sulfur dioxide (Aea2, orthorhombic) | TASK | theoretical excess of the least direct gap over the band gap in TASK 0.76 eV
orthorhombic magnesium silicon nitride | TASK | theoretical excess of the least direct gap over the band gap in TASK 0.40 eV
CaGeN₂ (I4̄2d, tetragonal) | TASK | theoretical excess of the least direct gap over the band gap in TASK 0.00 eV
Li₄Zn₃Si₂O₈(O₂) (C222₁, orthorhombic) | TASK | theoretical excess of the least direct gap over the band gap in TASK 0.04 eV